crystal	space group	case	method	wavenumber of the lowest-lying optical phonon at the Brillouin zone centre (negative if imaginary) [cm-1]
MgAlSi	P4/nmm	-	WC	135.0
ZrTe2	-	sheet, +6% biaxial strain in its plane	PET-OMAD-S (machine-learned potential)	96.52
Ga2AlAs3	Imm2	ε_[010] = -0.8%, uniaxial	GFN1-xTB (tight binding)	60.28
ordered Hf0.5Zr0.5O2	R-3m	under 4.5 GPa	MACE-MPA-0 (machine-learned potential)	98.87
hcp Mg	P63/mmc	at 2 GPa	SCAN	137.0
Sn2CO2	-	2D form, biaxial strain ε_∥ = +3%	GGA-PBEsol	115.3
beta-SiC	-	ε_[001] = -0.5%, uniaxial	PBE+D3(BJ)	796.8
V2WP3	P-62c	-	PET-OMAD-S (machine-learned potential)	159.5
2H-SnS2	P-3m1	-	PET-OMAD-S+D3(BJ) (machine-learned potential)	211.1
ordered Ge1.5Si1.5N4	R-3m	-	SevenNet-0 (machine-learned potential)	202.9
Th2BiN2	I4/mmm	-	r²SCAN	51.58
MoNi	P4/mmm	+1.6% biaxial strain parallel to (001), zero out-of-plane strain	MACE-MPA-0 (machine-learned potential)	90.00